bare rutile GeO2(110), ordered monolayer of the amine C4H11N (R-NH2 → RNH2*, R = butyl), 2.8 molecules per nm², 1 per cell; BEEF-vdW on rev-vdW-DF2 geometries (remark: not checked against measurements; sensitive to the slab's thickness); ΔE_rxn per molecule (vs uncoated surface + gas, negative if favourable) -1.58 eV
Ge(100)-(2×1), with one H on each dimer atom, O atom (in HO3; bonded to H and O) of reacted O3 (turned into HO3 (with H from the slab, on Ge)), coverage 0.78 per nm²; r2SCAN on r2SCAN+rVV10 geometries (remark: other products may be lower; less sure, as electrons probably drifted into a level that the hole pulls down); Bader charge on O in the core-hole state, including the charge of the hole -0.41 e; screening electrons gained by the adsorbate with the core hole (Bader count, which overstates charge transfer) 0.34